We ran DFT (PBEsol) on Zn substituting for Ga (5-fold site) in La2Cu4Ga3Sn [No. 21] (substituted fraction x = 1/9) and found that its electronic density of states near the Fermi level (within about 0.4 eV) is 0.554 states/eV per atom. When neutral Cu on the Ga site (4-fold site) in Ca3Cu8Ga3 [No. 2] (28-atom supercell) is calculated with DFT (PBEsol), the electronic density of states near the Fermi level (within about 0.4 eV) is 0.410 states/eV per atom. When a neutral N interstitial in Hf2TiGe2 [P4/mbm] (30-atom cell) is calculated with AM05, the electronic density of states near the Fermi level (within about 0.4 eV) is 0.625 states/eV per atom. When Ge substituting for Sb (site 2 of 3) in Al2AsSb [Cm] (1 in 8) is calculated with r2SCAN meta-GGA, the electronic density of states near the Fermi level (within about 0.4 eV) is 0.288 states/eV per atom. When La5CSe4 [No. 79] is calculated with HSE06 hybrid DFT, the electronic density of states near the Fermi level (within about 0.4 eV) is 0.378 states/eV per atom. We ran HSE03 on a neutral B interstitial in Hf3MnIr2 [No. 123] (24-atom supercell) and found that its electronic density of states near the Fermi level (within about 0.4 eV) is 0.381 states/eV per atom. We ran HSE06 hybrid DFT on Zr2AlSi2 [No. 2] and found that its electronic density of states near the Fermi level (within about 0.4 eV) is 0.374 states/eV per atom. We ran AM05 on Ir substituting for Nb (site 1 of 3) in pentaniobium trisilicide [No. 69] (substituted fraction x = 1/20) and found that its electronic density of states near the Fermi level (within about 0.4 eV) is 0.476 states/eV per atom.